Computed values

Formula, Case, Functional, Remark, "Kinetic isotope effect on the forward rate, hydrogen over deuterium (at 125 °C)", "Kinetic isotope effect on the forward rate, hydrogen over deuterium (at 400 °C)", "Kinetic isotope effect on the reverse rate, hydrogen over deuterium (at 125 °C)", "Kinetic isotope effect on the reverse rate, hydrogen over deuterium (at 400 °C)"
O vacancy close to the Si(001)/HfO2 interface, "2.7 Å into the amorphous HfO2 from interface 1, the upper (001) face of Si against HfO2, total charge +1, reaction: H in the O vacancy → the vacancy + H on a nearby anion", r2SCAN + harmonic transition-state theory, one path at one site in one model; only H's modes are counted; no tunnelling; not checked against measurements, 1.4, 1.4, 3.9, 2.5